First-principles data

## low-density a-InGaZnO4 (ρ = 4.75 g/cm³), O atom (bonded to 2 In and 1 Ga at 1.82 to 2.17 Å), no defects, quench #5
DFT (r2SCAN) results
remark: such values missed their lab check; a learned potential made the glass
nuclear quadrupole coupling constant C_Q of ¹⁷O: 4.91 MHz
electric-field-gradient (EFG) asymmetry η: 0.17